oxygen vacancy in amorphous In$_2$O$_3$ / r2SCAN meta-GGA (remark: a learned potential made the glass; not checked against measurements; the RPA puts such levels lower in energy; some of its traps are shallow in r2SCAN, and may ionise in a larger cell) / inter-sample standard deviation of the +2/0 thermodynamic charge transition level, between the lowest-energy sites of each charge state: 0.12 eV
Nb migration in bulk Cu / r2SCAN meta-GGA (remark: this method missed its lab check) / Nb–V pair migration energy (Cu sites): 0.70 eV
hexagonal gallium nitride, $\mathrm{Be_{i}}$–$\mathrm{In_{Ga}}$ complex, charge +2, Cs symmetry, local vibrational mode: the 3rd highest of 5, in a phonon gap / PBEsol at r2SCAN's lattice (remark: its lab check passed, but had no case like this) / harmonic vibrational frequency: 472 cm⁻¹
dissociation of adsorbed Al(C$_2$H$_5$)Br$_2$ into Al(C$_2$H$_5$)Br* and Br* on Al-terminated ZrAl$_3$(110) (D0₂₃ structure) / harmonic transition-state theory on RPBE//rev-vdW-DF2 / base-10 logarithm of the forward reaction rate constant in s⁻¹ at 200 °C: 12.3 / base-10 logarithm of the forward reaction rate constant in s⁻¹ at 300 °C: 12.3 / base-10 logarithm of the forward reaction rate constant in s⁻¹ at 400 °C: 12.4 / log10 of the backward rate constant in site⁻¹ s⁻¹ at 300 °C and unit coverages: 9.9 / log10 of the probability of reaction per surface impingement from the gas at 300 °C: 0.0
α-quartz germanium dioxide (P3$_1$21), $\mathrm{Hf_{Ge}}$–$\mathrm{Hf_{Ge}}$ complex, charge +1, spin 1/2, about C1 symmetry / HSE06 hybrid DFT (remark: a lower, rearranged state exists) / net spin magnetization summed over all Ge sites: 0.00 electrons / net spin magnetization summed over all Hf sites: -0.03 electrons / net spin magnetization summed over all O sites: 1.03 electrons
interstitial H near the interface of Al2O3 on Ge(001), 3.9 Å into the Ge from interface 1, the upper (001) face of Ge against Al2O3, bonded to 2 Ge at charge +1, bonded to 1 Ge at charge -1 / HSE06 hybrid DFT (remark: one site in one model; a metastable level; this method missed its lab check) / vertical CTL (+1 → 0) referenced to the Ge VBM: 0.48 eV / Franck-Condon shift in the final state of the +1 → 0 charge transition: 0.08 eV / vertical CTL (0 → +1) referenced to the Ge VBM: 0.32 eV / Franck-Condon shift in the final state of the 0 → +1 charge transition: 0.08 eV / mass-weighted atomic displacement on charge capture or emission, ΔQ (+1/0): 1.8 amu^½ Å
titanium (P6$_3$/mmc), suspended (10$\bar{1}$1)-oriented film, 1.11 nm in thickness,, 10 atomic layers, both faces Ti-terminated and cut 0.37 Å above the next layer, 300 K, current along [11-2-3] / r2SCAN meta-GGA (remark: not checked against measurements; magnetic here, unlike the bulk, perhaps spuriously; functionals differ widely on its moments) / G$_{ball}$/W: 3.31 G₀/nm / area-normalized ballistic conductance: 0.230 ×10¹⁵ S/m² / ballistic conductance per unit area normalised by its bulk value: 0.344 / σ/σ$_{bulk}$ (same constant τ): 0.161 / ballistic conductance fraction max(G↑, G↓)/(G↑ + G↓): 50 %
amorphous phase of As$_2$Se$_3$, reaction As-As + H2 → As-H + H-As of one molecule with one As-As bond, at one 2.54 Å bond picked for a low transition state, with the attacked As bonded to 2 Se and 1 As, and the leaving As to 2 Se and 1 As at angles of 84° and 99° to the bond / transition-state theory on r2SCAN+rVV10 (remark: not checked against measurements; a learned potential made the glass; other bonds change too; rough, as the saddle's unstable mode wasn't resolved; the gap nearly closes, so one determinant may be unreliable; no tunnelling or back reaction) / log₁₀ A (pre-exponential factor A in s⁻¹, with zero-point correction, 25 °C): 11.9 / common logarithm of the rate constant in s⁻¹ at T = 400 °C, given a molecule neighboring the bond: -2.3 / log10(r/s⁻¹) for the per-bond rate r at 400 °C and an equilibrium gas pressure of 1 bar: -7.0 / log₁₀ A (pre-exponential factor A in s⁻¹, with zero-point correction, 400 °C): 11.9 / common logarithm of the rate constant in s⁻¹ at T = 900 °C, given a molecule neighboring the bond: 3.7 / log10(r/s⁻¹) for the per-bond rate r at 900 °C and an equilibrium gas pressure of 1 bar: -0.8